[r2SCAN+rVV10] initially bare InP(110), after adsorbing 8.2 H per nm², 1.47 nm² cell (remark: from a provisional projection): ⟨ICOHP⟩ of H–P bonds, added H bound to 1 P = -6.44 eV, ICOBI bond index of the H–P bonds, averaged over added H with P coordination number 1 = 0.96